Computed values

At the harmonic transition-state theory on RPBE//rev-vdW-DF2 level, the reaction MoCp2Cl2* + BH2* → MoCp2Cl* + BH2Cl* on Mo(110) (remark: further bonds break past the saddle) shows a common logarithm of the rate constant of the forward reaction in s⁻¹ per site, at 200 °C and unit coverages of 1.2, a common logarithm of the rate constant of the forward reaction in s⁻¹ per site, at 300 °C and unit coverages of 3.1 and a common logarithm of the rate constant of the forward reaction in s⁻¹ per site, at 400 °C and unit coverages of 4.5.
According to HSE06 ΔSCF on r2SCAN geometries, a complex of a Li-for-Be substitution and an O monovacancy (Li_Be–V_O) in α-beryllium oxide (charge -1, atom: Li with 3 O at 1.83 to 1.85 Å, part of the defect) (remark: such values missed their lab check, which had only other elements) has a ΔEB(Li 1s) relative to Li_Be (q = -1) of -0.03 eV.
At the HSE level, V_As near the interface of Al2O3 with cation-terminated In0.5Ga0.5As(001) (interface 1, upper (001) surface of In0.5Ga0.5As, cation-terminated, adjoining Al2O3: site 7.9 Å within In0.5Ga0.5As, bonded to 2 Ga + 2 In) (remark: one site in one model; one charge is only metastable; not converged with the cell's size; this method missed its lab check; includes rebonding) shows a position of the vertical -1 → -2 level above the top of the valence band of In0.5Ga0.5As of 1.56 eV, a reorganisation energy released in charge state -2 after vertical charge transition from -1 of 0.41 eV, a position of the vertical -2 → -1 level above the top of the valence band of In0.5Ga0.5As of 0.67 eV, a reorganisation energy released in charge state -1 after vertical charge transition from -2 of 0.48 eV and a total mass-weighted displacement, -1/-2 of 8.3 amu^½ Å.
According to transition-state theory with Eckart tunneling on ωB97M-V//ωB97X-D3(BJ), the oxidative addition reaction Ru(CH2CHCHCH2)(CO)2 + H2O → RuH(CH2CHCHCH2)(OH)(CO)2 in the gas phase (remark: this method missed its lab check on rates; part of the path wasn't followed, so the barrier may be higher; may be far slower at low pressure) has a log10 of the high-pressure-limit rate constant (cm³ molecule⁻¹ s⁻¹) at 100 °C of -27.3, a log10 of the high-pressure-limit rate constant (cm³ molecule⁻¹ s⁻¹) at 200 °C of -24.4, a log10 of the high-pressure-limit rate constant (cm³ molecule⁻¹ s⁻¹) at 300 °C of -22.5 and a log10 of the high-pressure-limit rate constant (cm³ molecule⁻¹ s⁻¹) at 400 °C of -21.2.